Ru(0001), with a quarter layer of O in hcp hollows (2×2), reaction Ru(EtCp)2 → C14H17Ru* + H* (by C-H scission, with the H going to the surface's O; Ru(EtCp)2 = bis(ethylcyclopentadienyl)ruthenium) at a full inhibitor layer of aniline (bound by aniline → C6H6N* + ½ H2; 4.0 per nm²), 1.76 nm² cell
functional: r2SCAN+rVV10
remark: the inhibitors move aside, over an unknown barrier
Bader charge on the reacting Ru atom in the transition state: 0.14 e
Bader charge on the reacting O atom in the transition state: -1.02 e
Bader charge on the reacting C atom in the transition state: -0.33 e
Bader charge on the reacting H atom in the transition state: 0.43 e